We ran RPBE//rev-vdW-DF2 on Pt–ring bond cleavage in Pt(cyclo[CH2CH2CHCHCH2CHCHCH])(CH3)2* on Pt(111) to give adsorbed Pt(CH3)2 and adsorbed cyclo[CH2CH2CHCHCH2CHCHCH] (remark: this method puts whole depositions too far uphill; an adsorbate's ring lies on the surface, and has nearly left its metal) and found that its reaction energy (each species adsorbed separately) is -0.49 eV.

When the substitutional Al-Al pair on Si sites in NiSi in Pnma (MnP-type structure, 96-site supercell, pair separation 3.28 Å, lattice-site separation 3.33 Å, 2 shared host neighbors) is calculated with r²SCAN, the displacement of Al off the lattice site (the lower of its 2 distinct values) is 0.07 Å and the displacement of Al off the lattice site (the higher of its 2 distinct values) is 0.13 Å.

We ran GGA-PBEsol on Al lattice sites left vacant at random in Al3Y in P63/mmc (8% of Al sites, equivalent to 6.2 per 100 total lattice sites) and found that its shortest distance from Y to the nearest Y is 4.04 Å, its shortest distance from Y to the nearest Al is 2.96 Å and its shortest distance from Al to the nearest Al is 2.67 Å.

When vacancy-mediated silicon diffusion in MoP in P-6m2 (P-site species + V_P pair, chemical-potential range cut off by elemental precipitation or spontaneous vacancies, stability against other compounds not imposed) is calculated with optB86b-vdW on r²SCAN geometries (remark: the same calculation in r2SCAN missed its lab check; diffusion in real samples may be far faster), the activation energy of diffusion with equilibrium vacancies (Mo-rich) is 3.69 eV and the activation energy of diffusion with equilibrium vacancies (P-rich) is 5.06 eV.

When an O atom (bonded to 3 In at 2.10 to 2.16 Å) in amorphous phase of In-Ga-Zn-O with 3:1:1 cation stoichiometry (sample 8, generated by quenching, no defect introduced) is calculated with HSE06 on r²SCAN geometries (remark: such values missed their lab check; a learned potential made the glass), the quadrupole coupling C_Q of ¹⁷O is 5.12 MHz.

We ran PBEsol on r²SCAN geometries on vacancy-mediated indium diffusion in Nb4N3 in I4/mmm (substitutional on the Nb site, paired with V_Nb) (remark: not checked against measurements; the host rearranges differently round the pair and the lone vacancy) and found that its solute-vacancy binding energy (positive if they attract) is 0.71 eV.

We ran r²SCAN+rVV10 on a Ru atom (in C6H8Ru; bonded to 4 C, and to O and 3 Ru of the surface) of reacted (benzene)(1,3-cyclohexadiene)ruthenium (split into C6H8Ru (on O and Ru) and C6H6 (with no bond to the surface)) on (2×2)-O/Ru(0001) (0.25 ML, hcp hollow) (coverage = 0.99/nm2) (remark: other products may be lower) and found that its shortest bond length Ru-C is 2.14 Å, its longest bond length Ru-C is 2.15 Å, its bond length Ru-O (to the surface) is 2.10 Å, its shortest bond length Ru-Ru (to the surface) is 2.54 Å, its longest bond length Ru-Ru (to the surface) is 3.01 Å and its height above the adsorbate-free surface's top heavy atom is 0.9 Å.

When substitutional sodium on the indium site in ZnInGaO4 in R3m (modeled as ordered, uncharged defects at 1E20/cm³) is calculated with PBEsol (partly with r²SCAN force constants) + T-matrix and Boltzmann transport (remark: the same calculation in r2SCAN missed its lab check; the real, disordered material conducts heat much less well), the mean phonon-defect scattering rate (0.5 THz) is 0.20 ns⁻¹, the mean phonon-defect scattering rate (1 THz) is 3.9 ns⁻¹, the mean phonon-defect scattering rate (1.5 THz) is 27 ns⁻¹, the mean phonon-defect scattering rate (2 THz) is 61 ns⁻¹, the mean phonon-defect scattering rate (3 THz) is 96 ns⁻¹ and the mean phonon-defect scattering rate (4 THz) is 98 ns⁻¹.

We ran B3LYP-D4/C-PCM with no outer waters on aqueous [MoO(H2PO4)(OH)2(H2O)2] (distorted octahedral, doublet, ligand bound by 1 phosphoryl O, protonated at phosphoryl O ×2; ligand, in any protonation state: phosphate) and found that its highest harmonic wavenumber is 3810 cm-1.

When polar Pca2₁ Hf0.5Zr0.5O2 with cation-site fractions of 6.25% La and 6.25% Ta (Hf14Zr14La2Ta2O64 SQS (one configuration), (001) film strained biaxially by -2%, collective polarization reversal, o-t-o path) is calculated with r²SCAN+rVV10, the volume per cation site (at the transition state) is 33.25 Å³ and the calculated band gap (at the transition state) is 4.25 eV.

We ran r²SCAN+rVV10 on rescaled r²SCAN geometries on the bound He–vacancy pair, with the vacancy on the Co site, in CoSi2 in Fm-3m (He coordinated by 8 Si and 5 Co, vacancy formation energy included, He referenced to He gas and removed Co to elemental Co) (remark: not checked against measurements; a site further from the vacancy may bind it more) and found that its solution energy (without zero-point energy) is 4.15 eV and its solution energy (with zero-point energy from r2SCAN) is 4.28 eV.

When HCl attack on Ga(OH)2(H2O)–OZn(OH)(H2O)2 with rupture of the Ga–O bond in aqueous solution (molecular model of indium, gallium, zinc or tin oxides such as IGZO or ITO) (1 M preassembled etchant plus 3 more explicit water molecules, initial binding of the incoming ligand at the metal, not the lowest channel identified) is calculated with PBE0-D3(BJ)/SMD//B3LYP-D4 (remark: this method missed its lab check; the metal has fewer neighbors than in many solids, so may react far more easily than its film; the metal may hold too few waters; ωB97M-V's barriers on metals are below measured ones; forms with a further bridge, which can be much lower, were left out), the Gibbs energy barrier at 25 °C (largest rise from the reactants or any minimum reached first) is 51.2 kJ/mol.

We ran HSE on Ta on Si's site in zinc-blende SiGe in F-43m (an ordered alloy, charge 0, spin 1/2, about D2d symmetry, nucleus: Ge with 4 Si at 2.40 Å, 8.21 Å from the atom with the most spin, mean of 8 alike) and found that its net spin on the atom (in its Voronoi cell) is 0.001 electrons.

When a vacant molybdenum site paired with substitutional rhenium on the molybdenum site in molybdenite (MoS2) in P63/mmc (2H structure, lattice parameters fixed at measured values, net charge -1) is calculated with r²SCAN (remark: such values missed their lab check, which had only other elements), the initial-state S 2p binding-energy shift from the perfect crystal (mean over 2 atoms 1.3 Å from the defect's centre) is 1.06 eV, the initial-state S 2p binding-energy shift from the perfect crystal (mean over 2 atoms 2.8 Å from the defect's centre) is -0.14 eV, the initial-state Mo 3d binding-energy shift from the perfect crystal (one atom 2.9 Å from the defect's centre) is -0.66 eV, the initial-state S 2p binding-energy shift from the perfect crystal (mean over 2 atoms 3.0 Å from the defect's centre) is -1.27 eV, the initial-state S 2p binding-energy shift from the perfect crystal (mean over 2 atoms 3.6 Å from the defect's centre) is -0.08 eV and the initial-state S 2p binding-energy shift from the perfect crystal (mean over 2 atoms 3.8 Å from the defect's centre) is -1.21 eV.

We ran r²SCAN+rVV10 on rev-vdW-DF2 geometries on an ordered monolayer of the phosphonic acid C6H7O3P (R-PO(OH)2 → RPO3H* + ½ H2, R = phenyl) on clean Nb(110) single-crystal surface (remark: not checked against measurements; a small difference, which magnifies errors; at one density or more, a ring has leant over, and binds through its carbons; at one density or more, a proton has passed between the heads, so the equation gives their average form) and found that its reaction energy per added molecule (on going from 3.72 to 4.34 per nm², negative if favourable) is -0.6 eV.

When an unsupported 6-cation-layer (001) slab cleaved from ferroelectric o-ZrO2 (Pca21) (bulk P ∥ c, 1 H2O/face taken up in a 27 Å² cell, P+ and P− faces as cut) is calculated with HSE06 on r²SCAN+rVV10 geometries (remark: the same calculation in r2SCAN+rVV10 missed its lab check; the film left that phase as it relaxed, and what it became depends on the search; rough, as the bare film leaves this phase), the energy change from the bare film (per H2O taken up, negative if favorable) is -1.484 eV.